First-principles data

Cs2NaGeSb2 (Ibam) by r2SCAN+rVV10 → calculated Eg^SOC 0.00 eV